First-principles data

formula	space group	case	functional	remark	result	measured
FePt₆Ni	#123	-	PBEsol+SOC	-	density of states within about 0.2 eV of the Fermi level 1.165 states/eV per atom; largest spin moment on one atom 3.100 μB; largest orbital moment on one atom, in size 0.092 μB	-
changchengite (IrBiS)	-	under uniaxial strain of -1.2% in the [001] direction	r2SCAN+D3(BJ)+SOC	-	energy relative to the unstrained cell 2.216 meV/atom; uniaxial stress, positive in tension -3.062 GPa	-
SrLiBi	P-6m2	-	PET-MAD-S 1.6 (machine-learned potential)	without LO-TO splitting	highest zone-center phonon frequency 350 cm⁻¹	-
Ag₂AlGaSTe₃	#1	-	DFT (LDA)	-	computed band gap 0.7 eV	-
Hg₄SSe₃	#12	-	M06-SX	-	computed band gap 0.0 eV	-
V2ZrTaW4Si4	Amm2	-	DFT-r2SCAN	-	bulk modulus 236 GPa	-
LuCu₆N₈	#225	-	DFT-HSE06	-	computed band gap 0.0 eV	-
TlCoCl3	P63/mmc	spins 90° spiral	DFT-HSE06	-	net magnetic moment 0.0 μB per atom	-
In₄Ga₂Sb₃As₃	#115	-	DFT-HSE06	-	computed smallest direct gap 0.163 eV	-
Hf4O4TeS3	I4mm	-	r2SCAN+D3(BJ)	-	volume 16 Å³ per atom	-
Ba2Zn7Tl	P-4m2	-	PET-OMat-S (machine-learned potential)	-	lowest optical phonon at the zone centre (negative if imaginary) 39.59 cm⁻¹	-
CsCaP	#129	-	DFT-PBEsol	-	elastic constant C13 15.75 GPa; elastic constant C33 37.57 GPa; elastic constant C44 7.52 GPa; Poisson's ratio (Hill average) 0.277; longitudinal speed of sound in a polycrystal 3.492 km/s; transverse speed of sound in a polycrystal 1.940 km/s	-
CdGeAs₂	#40	-	DFT-PBEsol	-	formation energy 0.0 eV per atom	CdGeAs2 (I-42d): formation enthalpy -64.8 kJ/mol
Al₄PAs₃	#38	lattice parameters set to Ga₄PAs₃ values	DFT-PBEsol	-	mean electron effective mass 0.30 electron masses	-
Ca2HgO2I2	C2/m	-	LAK	-	formation energy -1.9 eV per atom	-
HfSiGe2O8	C2/m	C2/m order with 67% unlike pairs	DFT-HSE06	-	lattice constant a 8.771 Å; lattice constant b 5.871 Å; lattice constant c 4.466 Å; density 6.932 g/cm³; mean distance to the nearest neighbour 1.839 Å	-
K₂HgSiTe₄	#121	-	PET-MAD-S 1.6 (machine-learned potential)	without LO-TO splitting	highest zone-center phonon frequency 335 cm⁻¹	-
Pt₂Au₃	#166	at a pressure of 2 GPa	DFT-PBEsol	-	computed band gap 0.0 eV	-
C₅H₃At₂N	#42	lattice parameters set to C₅H₃I₂N values	rVV10	-	computed band gap 2.1 eV	-
CSe₂	#166	-	DD-r2SCANH	-	computed smallest direct gap 4.598 eV	-
NaLi₂MoO₄	#121	-	r2SCAN+rVV10	-	net magnetic moment 0.1 μB per atom	-
TiCr₂VC₂	#194	-	PBEsol+DMFT	-	largest lasting moment of a d shell in the paramagnet 0.505 μB; largest instantaneous moment of a d shell 2.012 μB; mass enhancement of the quasiparticles 1.387	-
Al₂TeO₆	#162	(112̄0) biaxial strain, ε = +1.5%	PET-OMAD-S (machine-learned potential)	-	volume 10 Å³ per atom	-
PbSrAsSbO₆	#216	-	HLE17	-	mean electron effective mass 0.27 electron masses	-
NaF₅	#141	-	GW (G₀W₀@r2SCAN)	-	computed band gap 2.3 eV	-
CrNb₂AlC₃	#160	-	PET-OMat-S (machine-learned potential)	-	elastic constant C44 107.9 GPa; Poisson's ratio (Hill average) 0.296; longitudinal speed of sound in a polycrystal 7.635 km/s; transverse speed of sound in a polycrystal 4.106 km/s; elastic Debye temperature 608.3 K	-
Fe₄Si₃Ge₃	#21	+1.5% strain along [001], no Poisson relaxation	DFT-PBEsol	-	energy relative to the unstrained cell 2.428 meV/atom; uniaxial stress, positive in tension 4.211 GPa	-
AlSCl	R3m	-	r2SCAN+D3(BJ)	-	onset of strong absorption (10 per μm) 5.592 eV; reflectance at 589 nm 11.54 %; refractive index at 589 nm 2.029; extinction coefficient at 589 nm 0.000; refractive index at 193 nm 3.204; extinction coefficient at 193 nm 1.098	-
cinnabar-type HgSe	-	[112̄0]–[11̄00] shear strain: +1.2%	TASK	-	mean electron effective mass 0.45 electron masses	unstrained HgSe (zinc blende, F-43m): electron mass 0.03 m_e
MoNi₃	#59	-	DFT-HSE06	-	bulk modulus 256 GPa	-
Co₄GeSi	#123	-	DFT-r2SCAN	-	net magnetic moment 0.4 μB per atom	-
PtRuCu2Al6	P3m1	-	MACE-MPA-0 (machine-learned potential)	without LO-TO splitting	highest zone-center phonon frequency 362 cm⁻¹	-